First-principles data

GdNaSe₂ [R-3m] by r²SCAN -> net magnetic moment μ 0.00 μB per atom
SnCu [P2₁3] by r²SCAN+rVV10 -> net magnetic moment μ 0.00 μB per atom